adsorbate-free Cu (111) facet, surface Cu atom (bonded to 9 Cu, and to N of the adsorbate; 0.3 Å above the adsorbate-free surface's top heavy atom; one of 2 alike) beside intact adsorbed Hf(NEtMe)4, surface coverage 0.67 nm⁻² by PBEsol ΔSCF on r2SCAN+rVV10 geometries (remark: its lab check passed, but had no case like this) → Cu 2p3/2 binding energy (referenced to the Fermi level, calibrated to one measured line) 932.56 eV, Cu 2p3/2 chemical shift referenced to the substrate's own Cu 2p3/2 line -0.25 eV